HfO2 (Pca21), Zr on Hf's site next to a vacancy of O, charge +1, spin 1/2, on the O site with 3 Hf at a mean 2.10 Å, about C1 symmetry, nucleus: Hf with 7 O at 2.04 to 2.26 Å, 6.43 Å from the atom with the most spin by HSE (remark: the electron may be partly the host's own; the isotropic part lacks core polarization) => hafnium-177 hyperfine interaction tensor eigenvalue closest to zero 14.4 MHz, principal component of A(¹⁷⁷Hf) with the second-largest magnitude 14.9 MHz, largest-magnitude principal value of the ¹⁷⁷Hf hyperfine tensor 16.3 MHz